First-principles data

We ran DFT-r2SCAN on CuAlTi2O6 [#146] (ε_biax = -2.25% in the (0001) plane) (remark: doubtful) and found that its directionally averaged hole effective mass (harmonic mean) is 4.002 mₑ.
We ran DFT-r2SCAN on ReCl6 [R-3] and found that its magnetic moment is 0.1 Bohr magnetons per atom.
When NaLiTaNbO6 [#146] (ε_biax = -2.4% in the (0001) plane) is calculated with PET-OMAD-S+D3(BJ) (machine-learned potential), the volume is 11 Å3/atom.
When In2NiAg2Cu7 [Pmm2] is calculated with DFT (LDA), the electronic DOS in a window of about ±0.4 eV centered on the Fermi energy is 0.365 states/eV per atom.
When In2GaAl2P5 [#160] (ε_biax = -1% in the (10-10) plane) is calculated with DFT-PBEsol, the volume is 22 Å3/atom.
When PbGe [#194] (under 4.5 GPa pressure) is calculated with DFT-r2SCAN (remark: doubtful), the mean carrier speed at the Fermi energy is 9.923 10⁵ m/s.
When a sheet of GeSb2Se4 (+0.8% biaxial strain in its plane) is calculated with vdW-DF-cx (remark: doubtful), the IP is 4.9 eV.
We ran DFT (LDA) on 3C-SiC [F-43m] (-1.5% uniaxial strain along [001], other dimensions held) and found that its directionally averaged hole effective mass (harmonic mean) is 0.506 mₑ. In the lab, unstrained SiC (3C, F-43m) shows a hole mass of 0.45 m_e.
We ran DFT-PBEsol on BaFe2TiO6 [#146] (+2% uniaxial deformation along [0001]) and found that its directionally averaged hole effective mass (harmonic mean) is 1.618 mₑ, its maximum local spin moment is 3.626 μ_B, its strain energy is 2.320 meV/atom and its uniaxial stress σ (positive in tension) is 3.416 GPa.
We ran MACE-MPA-0 (machine-learned potential) on Mg7Ta [#225] (+2% uniaxial deformation along [001]) and found that its volume is 21 Å3/atom.
We ran PET-OMAD-S (machine-learned potential) on α-quartz SiO2 [P3221] and found that its incompressibility is 34 GPa. As measured, it has a bulk modulus of 36.5 GPa (quartz, isotropic polycrystalline average).
We ran DFT-PBEsol on RbBi2 [Fd-3m] and found that its formation energy is -0.3 eV/atom.